When a substitutional Ba impurity at the Hf site paired with a substitutional Ba impurity at the Hf site in m-hafnia (charge -1, spin 1/2, about C1 symmetry, nucleus: O with 1 O at 2.01 Å and 3 Hf at 2.07 to 2.28 Å, 2.01 Å from the atom with the most spin) is calculated with HSE06 (remark: this charge is never the stable one), the ¹⁷O principal hyperfine coupling constant (smallest in magnitude) is -23.1 MHz, the ¹⁷O A-tensor eigenvalue of intermediate magnitude is -24.3 MHz, the oxygen-17 hyperfine interaction tensor eigenvalue farthest from zero is -235 MHz and the A_iso^core(¹⁷O) is 60.5 MHz.